Calculated properties

When Sr3Ga10GeO20 in C2/m is calculated with r2SCAN meta-GGA, the number of electrons in occupied 4p states per Ge atom is 0.9, the normalized first moment of the occupied Ge 4p projected density of states about the VBM is -4.02 eV, the number of electrons in occupied 2p states per O atom is 5.0 and the normalized first moment of the occupied O 2p projected density of states about the VBM is -2.09 eV.

We ran r2SCAN meta-GGA on NiZn13 in C2/m and found that its elastic stiffness constant C11 is 167 GPa, its elastic stiffness constant C12 is 82.5 GPa, its elastic stiffness constant C13 is 67.6 GPa, its elastic stiffness constant C22 is 146 GPa, its elastic stiffness constant C23 is 77.6 GPa and its elastic stiffness constant C33 is 154 GPa.

We ran r2SCAN+rVV10 on NaSbBr4 in C2/c, No. 15 and found that its Sb quadrupolar coupling magnitude is 156 MHz and its highest NQR transition frequency for Sb is 41.8 MHz.

When Ca2Pd3Ga2 in C2/m, No. 12 is calculated with r2SCAN meta-GGA, the shortest Pd–Ga bond length is 2.52 Å and the shortest Ca–Ga bond length is 2.99 Å.

We ran r2SCAN meta-GGA on Nb2S3 in C2/m, No. 12 and found that its number of electrons in occupied 4d states per Nb atom is 4.1, its band center ε_4d − EF of occupied Nb states is -3.19 eV, its number of electrons in occupied 3p states per S atom is 4.4 and its band center ε_3p − EF of occupied S states is -4.15 eV.

We ran HSE06 hybrid DFT on C14H19NO in P21, No. 4 and found that its computed E_gap is 4.92 eV.

We ran r2SCAN+U on CdNi(SO4)2 in P-3m1, No. 164 and found that its net magnetic moment μ is 0.00 μB per atom.

When Cs3HgH5 in I4/mcm, No. 140 is calculated with r2SCAN meta-GGA, the density of states effective mass for electrons is 2.3 m0, the Nc at room temperature is 8.5e+19 cm⁻³, the energy offset of the second conduction band from the first is 0.00 eV, the hole effective mass is 0.92 m0, the m*_DOS,h is 0.88 m0 and the NV (300 K) is 2.1e+19 cm⁻³.

We ran r2SCAN meta-GGA on Ca3Al2Ge4 in C2/m and found that its principal component of the electric field gradient at the aluminum site is 0.90 ×10²¹ V/m², its aluminum electric field gradient (EFG) asymmetry parameter is 0.57, its Al quadrupolar coupling magnitude is 3.18 MHz and its highest NQR transition frequency for Al is 0.903 MHz.

When Ni6OF11 in Cm, No. 8 is calculated with r2SCAN+U, the number of electrons in occupied 3d states per Ni atom is 8.1, the normalized first moment of the occupied Ni 3d projected density of states about the VBM is -2.18 eV, the number of electrons in occupied 2p states per O atom is 4.8, the normalized first moment of the occupied O 2p projected density of states about the VBM is -2.88 eV, the number of electrons in occupied 2p states per F atom is 5.7 and the normalized first moment of the occupied F 2p projected density of states about the VBM is -3.69 eV.

When RbKSnBr4 in I4mm, No. 107 is calculated with r2SCAN+rVV10 shifted to the HSE06 gap, the no(589 nm) is 2.21 and the nc(589 nm) is 1.98.

When Ge2TeSe in Pm, No. 6 is calculated with r2SCAN+rVV10, the ε′(633 nm) is 5.4 and the imaginary part of the dielectric constant at a wavelength of 633 nm is 41.